With HSE06 on r2SCAN geometries, we obtain for 4H-SiC (P63mc) doped with manganese to 1.3×10²¹ cm⁻³ (2.78% of the silicon sites) (periodic supercell, dopant charge state q = 0, k site next to 4 C, undoped r2SCAN cell parameters, site point group 3m, SOC not included) (remark: not checked against measurements; another form is close in energy, and other methods may prefer it) a calculated mean energy of the third-lowest majority-spin Mn d level in the gap (above the valence band edge) of 2.09 eV, a calculated bottom of the third-lowest majority-spin Mn d level in the gap (above the valence band edge) of 2.06 eV, a calculated top of the third-lowest majority-spin Mn d level in the gap (above the valence band edge) of 2.11 eV, a filling of the third-lowest majority-spin Mn d level in the gap of 0.0 % and a share on Mn of the third-lowest majority-spin Mn d level in the gap of 48 %.